DFT (PBEsol) gives oxygen on the carbon site (OC) in TaHfCN in P3m1 (1 in 9) a mean density of states in a window of roughly ±0.4 eV centred on E_F of 0.253 states/eV per atom.

r²SCAN+D3(BJ) predicts that CuPSe in Pnma has a mean density of states in a window of roughly ±0.4 eV centred on E_F of 0.188 states/eV per atom.

r²SCAN+rVV10 predicts that Zn4Cu7Ni in P-1 has a mean density of states in a window of roughly ±0.4 eV centred on E_F of 0.324 states/eV per atom.

r²SCAN+SOC gives sulfur on the oxygen site (SO) in MgBa3O in Pm-3m (1 in 8) a mean density of states in a window of roughly ±0.4 eV centred on E_F of 0.896 states/eV per atom.

DFT (r2SCAN) predicts that a neutral bismuth-on-nickel antisite defect (BiNi) (site 3 of 3) in Bi8Ni3Y4 in P-4m2 (30-atom cell) (remark: doubtful) has a mean density of states in a window of roughly ±0.4 eV centred on E_F of 0.479 states/eV per atom.

hybrid DFT (HSE06) gives H substituting for O (next to 2 Cu) in Sr2CuO3 in Immm (16.7% H) a mean density of states in a window of roughly ±0.4 eV centred on E_F of 0.152 states/eV per atom.

DFT (r2SCAN) gives a neutral missing sulfur atom (Va_S) (site 3 of 6) in VMo3S6Se2 in P3m1 (36-atom cell) a mean density of states in a window of roughly ±0.4 eV centred on E_F of 0.171 states/eV per atom, a spin polarization ratio near the Fermi energy of -30.44 %, a net spin magnetic moment per cell of 2.791 Bohr magnetons and a maximum site-projected spin moment of 0.943 Bohr magnetons.

r²SCAN+SOC predicts that scandium on the germanium site (ScGe) in A15 Nb3Ge (1 in 8) has a mean density of states in a window of roughly ±0.4 eV centred on E_F of 0.948 states/eV per atom.

hybrid DFT (HSE06) gives a neutral missing antimony atom (VSb) in BiInAu4Sb2 in I4/mmm (32-atom cell) a mean density of states in a window of roughly ±0.4 eV centred on E_F of 0.399 states/eV per atom.

DFT (PBEsol) predicts that a neutral silicon self-interstitial (Si_i) in NiCo2Hf3Si3 in P3m1 (36-atom cell) has a mean density of states in a window of roughly ±0.4 eV centred on E_F of 0.557 states/eV per atom.

BEEF-vdW gives sodium on the aluminum site (NaAl) in Al12W in Im-3 (1 in 24) a mean density of states in a window of roughly ±0.4 eV centred on E_F of 0.403 states/eV per atom.

optPBE-vdW gives a neutral As vacancy in Ti2NAs in P63/mmc (32-atom cell) a mean density of states in a window of roughly ±0.4 eV centred on E_F of 0.470 states/eV per atom.